First-principles data

[LC-ωPBE] HfZr3Mn4Rh4Ge4 in P-43m (remark: doubtful: it includes the strain energy of another functional's geometry): energy of mixing ΔE_mix (reference states: ZrMnRhGe and HfMnRhGe, both in space group F-43m) = -0.340 meV atom⁻¹